We ran PBEsol on MnAlSn (Pnma) and found that its V/N is 15.2 Å3/atom.
We ran PBEsol on Zn5Tl2S8 (I-4m2) and found that its V/N is 21.5 Å3/atom.